First-principles data

| crystal | symmetry | functional | result |
|---|---|---|---|
| CuRh2Sr2Ge3 | Amm2 | r2SCAN | elastic constant (C11) 173 GPa; elastic constant (C12) 60.5 GPa; elastic constant (C13) 51.9 GPa; elastic constant (C22) 136 GPa; elastic constant (C23) 74.3 GPa; elastic constant (C33) 121 GPa |
| PdNi4Nb | F-43m | r2SCAN | nearest neighbours (Ni–Ni) 2.34 Å; nearest neighbours (Nb–Ni) 2.75 Å; nearest neighbours (Ni–Pd) 2.75 Å |